{"compound": "LuPtP", "space_group": "P-6m2", "method": "PBEsol", "wavenumber of the lowest-lying optical phonon at the Brillouin zone centre (negative if imaginary) [1/cm]": 54.40}
{"compound": "Y4Sc2C3", "space_group": "C2/m", "method": "r2SCAN", "wavenumber of the lowest-lying optical phonon at the Brillouin zone centre (negative if imaginary) [1/cm]": 123.2}
{"compound": "Ti3CuRh2", "space_group": "P4/mmm", "method": "HSE06", "wavenumber of the lowest-lying optical phonon at the Brillouin zone centre (negative if imaginary) [1/cm]": 85.80}
{"compound": "AlP", "space_group": "P42/mnm", "method": "LDA", "wavenumber of the lowest-lying optical phonon at the Brillouin zone centre (negative if imaginary) [1/cm]": 40.79, "direction-averaged optical dielectric constant": 8.109, "mean long-wavelength refractive index": 2.848, "linear birefringence (e-ray index minus o-ray index)": -0.051, "observed": "AlP (F-43m): electronic permittivity = 7.54, refractive index = 3.03 (near the band gap wavelength)"}
{"compound": "GaAl4N2As3", "space_group": "I-4m2", "system": "on the lattice of GaAl4N2P3", "method": "HSE06", "wavenumber of the lowest-lying optical phonon at the Brillouin zone centre (negative if imaginary) [1/cm]": 57.45}
{"compound": "Al5AsSb4", "space_group": "R3m", "system": "+0.75% shear strain between [0001] and [11-20]", "method": "MACE-MPA-0 (machine-learned potential)", "wavenumber of the lowest-lying optical phonon at the Brillouin zone centre (negative if imaginary) [1/cm]": 37.73}
{"compound": "AcZn2VN4", "space_group": "I-42m", "system": "-2% uniaxial strain along [001]", "method": "PBEsol", "wavenumber of the lowest-lying optical phonon at the Brillouin zone centre (negative if imaginary) [1/cm]": 133.6, "direction-averaged optical dielectric constant": 9.466, "mean long-wavelength refractive index": 3.077}
{"compound": "orthorhombic NiGe", "space_group": "Pnma", "system": "-2% biaxial strain in the (001) plane", "method": "PBEsol", "wavenumber of the lowest-lying optical phonon at the Brillouin zone centre (negative if imaginary) [1/cm]": 105.2}
{"compound": "K2AgNbO4", "space_group": "I-4", "method": "MACE-MPA-0 (machine-learned potential)", "wavenumber of the lowest-lying optical phonon at the Brillouin zone centre (negative if imaginary) [1/cm]": 66.00}
{"compound": "Ag3SF", "space_group": "R3", "method": "PBEsol", "wavenumber of the lowest-lying optical phonon at the Brillouin zone centre (negative if imaginary) [1/cm]": 54.83}
{"compound": "Li2AlInSe4", "space_group": "I-4", "method": "HSE06", "wavenumber of the lowest-lying optical phonon at the Brillouin zone centre (negative if imaginary) [1/cm]": 72.96}
{"compound": "LuGaCO", "space_group": "R-3m", "method": "HSE06", "wavenumber of the lowest-lying optical phonon at the Brillouin zone centre (negative if imaginary) [1/cm]": 69.37}
{"compound": "GeSb2S2Te2", "space_group": "R3m", "method": "r2SCAN+rVV10", "wavenumber of the lowest-lying optical phonon at the Brillouin zone centre (negative if imaginary) [1/cm]": 26.29}
{"compound": "HfTi4S4Se6", "space_group": "P3m1", "system": "-3.6% uniaxial strain along [1-100], other dimensions held", "method": "rVV10", "wavenumber of the lowest-lying optical phonon at the Brillouin zone centre (negative if imaginary) [1/cm]": 15.68}
{"compound": "2H-TaS2", "method": "HSE06+D3(BJ)", "wavenumber of the lowest-lying optical phonon at the Brillouin zone centre (negative if imaginary) [1/cm]": 35.24}
{"compound": "NbSiP", "space_group": "P4/nmm", "system": "+1.5% shear strain between [001] and [110]", "method": "r2SCAN", "wavenumber of the lowest-lying optical phonon at the Brillouin zone centre (negative if imaginary) [1/cm]": 113.8}
{"compound": "L12 PtCu3", "method": "SevenNet-0 (machine-learned potential)", "wavenumber of the lowest-lying optical phonon at the Brillouin zone centre (negative if imaginary) [1/cm]": 113.1}
{"compound": "TaV3P2", "space_group": "I4mm", "method": "HSE12s", "wavenumber of the lowest-lying optical phonon at the Brillouin zone centre (negative if imaginary) [1/cm]": 134.9}
{"compound": "Sc2AlN3", "space_group": "Immm", "system": "-1% uniaxial strain along [001]", "method": "r2SCAN", "wavenumber of the lowest-lying optical phonon at the Brillouin zone centre (negative if imaginary) [1/cm]": -79.41}
{"compound": "HfPt2Ag", "space_group": "P4/mmm", "method": "PBEsol", "wavenumber of the lowest-lying optical phonon at the Brillouin zone centre (negative if imaginary) [1/cm]": 103.0}
{"compound": "Ag2BiGaSe4", "space_group": "I-4", "method": "r2SCAN", "wavenumber of the lowest-lying optical phonon at the Brillouin zone centre (negative if imaginary) [1/cm]": 14.43, "direction-averaged optical dielectric constant": 8.415, "mean long-wavelength refractive index": 2.901}
{"compound": "WMnFeAl", "space_group": "F-43m", "system": "+2% biaxial strain in the (001) plane", "method": "PBEsol", "wavenumber of the lowest-lying optical phonon at the Brillouin zone centre (negative if imaginary) [1/cm]": 169.5}
{"compound": "In5As4Sb", "space_group": "I-4m2", "system": "+0.8% uniaxial strain along [001]", "method": "SOGGA", "wavenumber of the lowest-lying optical phonon at the Brillouin zone centre (negative if imaginary) [1/cm]": 32.79}
{"compound": "Heusler MnCo2Sn", "system": "+3% uniaxial strain along [110], other dimensions held", "method": "PBEsol", "wavenumber of the lowest-lying optical phonon at the Brillouin zone centre (negative if imaginary) [1/cm]": 185.9}
{"compound": "L12 TiAl3", "space_group": "Pm-3m", "system": "+4.5% shear strain between [110] and [001]", "method": "EAM (force field)", "wavenumber of the lowest-lying optical phonon at the Brillouin zone centre (negative if imaginary) [1/cm]": 222.6}
{"compound": "Ti4S5Te3", "space_group": "P3m1", "system": "-1.2% uniaxial strain along [11-20]", "method": "rVV10", "wavenumber of the lowest-lying optical phonon at the Brillouin zone centre (negative if imaginary) [1/cm]": 14.38}
{"compound": "pyrochlore Lu2V2O7", "method": "r2SCAN", "wavenumber of the lowest-lying optical phonon at the Brillouin zone centre (negative if imaginary) [1/cm]": -72.80}
{"compound": "CsLiSnBr4Cl2", "space_group": "C2", "system": "-3% biaxial strain in the (001) plane, other dimensions held", "method": "HSE06", "wavenumber of the lowest-lying optical phonon at the Brillouin zone centre (negative if imaginary) [1/cm]": 29.11}
{"compound": "InAl2PAs2", "space_group": "Imm2", "system": "at 0.5 GPa", "method": "r2SCAN", "wavenumber of the lowest-lying optical phonon at the Brillouin zone centre (negative if imaginary) [1/cm]": 80.29, "Tr(κL)/3 at 300 K [W m⁻¹ K⁻¹]": 27.89, "Tr(κL)/3 at 300 K with zero isotopic mass variance [W m⁻¹ K⁻¹]": 27.94}
{"compound": "Hf3PtSe8", "space_group": "P-3m1", "system": "-0.8% biaxial strain in the (0001) plane", "method": "rVV10", "wavenumber of the lowest-lying optical phonon at the Brillouin zone centre (negative if imaginary) [1/cm]": 15.71}
{"compound": "Y2SiS", "space_group": "I41/amd", "method": "PBEsol", "wavenumber of the lowest-lying optical phonon at the Brillouin zone centre (negative if imaginary) [1/cm]": 105.2, "ρph(300 K) in the ab plane [μΩ-cm]": 31.79, "phonon-limited electrical resistivity ρc at 300 K [μΩ-cm]": 33.00, "λe-ph": 0.157, "electronic mean free path ℓ at 300 K [nm]": 13.63}
{"compound": "MgPb2Fe2S5", "space_group": "R3m", "method": "PBEsol", "wavenumber of the lowest-lying optical phonon at the Brillouin zone centre (negative if imaginary) [1/cm]": 38.82}